Simulation summary

DFT (r2SCAN) gives CoN (cobalt nitride) (F-43m, #216) (-4.5% [110] uniaxial strain) a density of 6.541 g/cm³, a mean distance to the nearest neighbour of 1.805 Å, a shortest distance from N to its first shell of neighbours of 1.805 Å, a longest distance from N to its first shell of neighbours of 1.835 Å and a mean transverse strain of 1.797 %. DFT (r2SCAN) gives MgYZnGe2 (P3m1) a density of 5.007 g/cm³, a mean distance to the nearest neighbour of 2.673 Å, a lattice constant a of 4.248 Å, a lattice constant c of 6.873 Å and a mean distance from the Zn site to its 4 nearest neighbours of 2.625 Å.